Simulation summary

* WNb5 (space group C2/m): hybrid DFT (HSE06) (remark: without LO-TO splitting) top optical phonon 222 cm-1